DFT results

crystal & symmetry & case & method & remark & result \\
\hline
rhombohedral BaBiO3 & R-3 & (0001) surface, ending in half a plane of Bi over BaO3, from the bulk band edges & DFT-r2SCAN & - & ionization energy 3.49 eV \\
Y$_{4}$Hf$_{3}$O$_{12}$ & P$\bar{1}$ & (01$\bar{1}$) slab, O termination above O, O, O and O & DFT-r2SCAN & - & surface energy 1.08 J/m2 \\
Mg$_{2}$Mo$_{3}$O$_{8}$ & P6$_{3}$mc & point defect $\mathrm{O_{i}}$ & DFT-HSE06 & further charges may be stable & transition level above valence band (0/-1) 1.12 eV; transition level below conduction band (0/-1) 0.78 eV; transition level above valence band (-1/-2) 1.68 eV; transition level below conduction band (-1/-2) 0.23 eV \\
ZnTe & P6$_{3}$mc & point defect $\mathrm{N_{Te}}$, 2b position, fractional coordinates 1/3, 2/3, 0.47 & DFT-HSE06 & - & transition level above valence band (0/-1) 0.08 eV; transition level below conduction band (0/-1) 2.24 eV \\
Y$_{2}$RuZn$_{4}$ & P4/nmm & (001) slab, half a plane of Y termination above Y & DFT-r2SCAN & - & tensile surface stress averaged over directions 1.5 N/m \\
MgCl$_{2}$·H$_{2}$O & Pnma & (102) slab, half a plane of Cl termination above Cl & r2SCAN+rVV10 & - & surface energy 0.33 J/m2 \\
ordered ZnTe$_{0.25}$Se$_{0.75}$ & P$\bar{4}$3m & point defect $\mathrm{N_{Te}}$ & r2SCAN+rVV10 with HSE06 band edges & - & transition level above valence band (0/-1) 0.10 eV; transition level below conduction band (0/-1) 2.03 eV \\
Sr$_{2}$Ni(SeO$_{3}$)$_{3}$ & P$\bar{1}$ & (1$\bar{1}$0) slab, O termination above SeO, from the bulk band edges & r2SCAN+U & - & ionization energy 6.22 eV \\